DFT results

## La3Y2Si3 (P63/mcm)
r2SCAN results
magnetic moment: 0.30 μB per atom

## Au2MgPr (P63/mmc, no. 194)
r2SCAN results
remark: 4f moments left out
magnetic moment: 0.00 μB per atom

## Hg2CaO2 (R-3m, no. 166)
r2SCAN+rVV10 results
magnetic moment: 0.00 μB per atom

## Ba2SrWO6 (C2/m)
r2SCAN results
magnetic moment: 0.00 μB per atom

## La2C2Cl (C2/c)
r2SCAN+rVV10 results
magnetic moment: 0.00 μB per atom

## MgZnO4H4 (P-3m1, no. 164)
HSE06+D3 results
magnetic moment: 0.00 μB per atom

## RhAgCs2Cl6 (Fm-3m, no. 225)
r2SCAN+rVV10 results
magnetic moment: 0.00 μB per atom

## NbLuC2 (R-3m, no. 166)
r2SCAN results
magnetic moment: 0.00 μB per atom